Calculated properties

transition-state theory on rev-vdW-DF2//r²SCAN+rVV10 run on amorphous SiO₂ with 4.1×10¹⁴ OH/cm², reaction O-H* + AlMe2(OiPr) → O-AlMe2* + iPrOH (AlMe2(OiPr) = isopropoxodimethylaluminium) at a full inhibitor layer of acetic acid (bound by AcOH + OH* → C2H3O2* + H2O; 3.4 per nm²), less one molecule per cell,, 1.45 nm² surface unit cell, gas-phase pressure of 10 Pa (remark: not checked against measurements; one patch of a glass that a learned potential made; the slab has a lower form; with estimated vibrations) finished: log10 of the net rate per site in s⁻¹, ignoring competing reactions (150 °C) = 4.4, log10 of the net rate per site in s⁻¹, ignoring competing reactions (250 °C) = 4.3, log10 of the net rate per site in s⁻¹, ignoring competing reactions (350 °C) = 3.7
transition-state theory on rev-vdW-DF2//r²SCAN+rVV10 run on (2×2) oxygen-covered Ru(0001) surface (¼ ML in threefold hcp sites), reaction MoF6 → MoF5* + F*, 1.01 nm² surface unit cell, gas-phase pressure of 10 Pa (remark: this method missed its lab check on sticking probabilities; a structure isn't fully relaxed; the product can fall back, so it assumes a further step that takes 1 s) finished: log10 of the net rate per site in s⁻¹, ignoring competing reactions (150 °C) = 4.1, log10 of the net rate per site in s⁻¹, ignoring competing reactions (250 °C) = 1.3, log10 of the net rate per site in s⁻¹, ignoring competing reactions (350 °C) = -0.8, log10 of the net rate per site in s⁻¹, ignoring competing reactions (450 °C) = -2.3
transition-state theory on rev-vdW-DF2//r²SCAN+rVV10 run on amorphous Al₂O₃ with 7.2×10¹⁴ OH/cm², reaction O-H* + Ru(cymene)(chd) → O-Ru(chd)(cymene·H)* (Ru(cymene)(chd) = (1,3-cyclohexadiene)(p-cymene)ruthenium), 1.11 nm² surface unit cell, gas-phase pressure of 10 Pa (remark: this method missed its lab check on sticking probabilities; a lower path may exist; an approximate top, which may be no true saddle; crowded by its periodic images; includes a surface proton's move; one patch of a glass that a learned potential made; the product can fall back, so it assumes a further step that takes 1 s; the slab has a lower form) finished: log10 of the net rate per site in s⁻¹, ignoring competing reactions (150 °C) = -17.9, log10 of the net rate per site in s⁻¹, ignoring competing reactions (250 °C) = -17.5, log10 of the net rate per site in s⁻¹, ignoring competing reactions (350 °C) = -17.3, log10 of the net rate per site in s⁻¹, ignoring competing reactions (450 °C) = -17.1
transition-state theory on r²SCAN+rVV10 run on amorphous HfO2 with 6.7 OH per nm², reaction O-H* + HfCl4 → O-HfCl3* + HCl at a full inhibitor layer of benzenethiol (bound by PhSH + OH* → C6H5S* + H2O; 4.2 per nm²), 1.19 nm² cell, gas at 10 Pa (remark: not checked against measurements; from a constrained structure, not a true saddle; one patch of a glass that a learned potential made; other bonds change too; with estimated vibrations) finished: log10 of the net rate per site in s⁻¹, ignoring competing reactions (150 °C) = -17.5, log10 of the net rate per site in s⁻¹, ignoring competing reactions (250 °C) = -14.4, log10 of the net rate per site in s⁻¹, ignoring competing reactions (350 °C) = -12.2
transition-state theory on r²SCAN+rVV10 run on (0001) surface of β-Si₃N₄ bearing 6.0 chlorine atoms and 6.0 NH groups per square nanometer, reaction Mo(CO)6 → Mo(CO)5* + CO, 1.50 nm² surface unit cell, gas-phase pressure of 10 Pa (remark: this method missed its lab check on sticking probabilities) finished: log10 of the net rate per site in s⁻¹, ignoring competing reactions (150 °C) = -14.1, log10 of the net rate per site in s⁻¹, ignoring competing reactions (250 °C) = -11.2, log10 of the net rate per site in s⁻¹, ignoring competing reactions (350 °C) = -9.3, log10 of the net rate per site in s⁻¹, ignoring competing reactions (450 °C) = -7.9
transition-state theory on r²SCAN+rVV10 run on bare Cu(111), reaction Hf(NEtMe)4 → C12H31HfN4* + H* (by C-H scission; Hf(NEtMe)4 = tetrakis(ethylmethylamido)hafnium) at a full inhibitor layer of pyridine (bound by pyridine → C5H4N* + ½ H2; 4.7 per nm²), 1.48 nm² cell, gas at 10 Pa (remark: not checked against measurements; a higher saddle may lie on the way; assumes that the H is carried off; the inhibitors move aside, over an unknown barrier; with estimated vibrations) finished: log10 of the net rate per site in s⁻¹, ignoring competing reactions (150 °C) = -26.3, log10 of the net rate per site in s⁻¹, ignoring competing reactions (250 °C) = -22.1, log10 of the net rate per site in s⁻¹, ignoring competing reactions (350 °C) = -19.2